DFT results

| Compound | Symmetry | Method | Result |
|---|---|---|---|
| Sr3Co4Si4 | I-43m | r²SCAN | volume dependence of the magnetic moment, ∂ln m/∂ln V 7.16; bulk modulus 71.9 GPa |
| C18H14Cl2CoN2 | P2/c | HSE06 | computed direct band gap 3.61 eV |
| Ti4CoBi2 | I4/mcm | r²SCAN | average Ti Bader charge 1.07 e; average Co Bader charge -1.82 e; average Bi Bader charge -1.23 e |
| HfMn₂Pt₈ | C2/m, no. 12 | r²SCAN | Fermi-level density of states g(E_F) in the presence of SOC 0.61 per eV per atom; atomization energy per atom with SOC 5.54 eV atom⁻¹ |